Compound  Theory  d(Ir)_min at the bottom of the step [Å]  QTAIM charge at the foot of the step [e]  Hirshfeld spin moment, absolute value, at the step's foot [μ_B]
single Sn adatom at an A step (with a square microfacet) of Ir(111)  r2SCAN+rVV10  2.76  0.68  0.00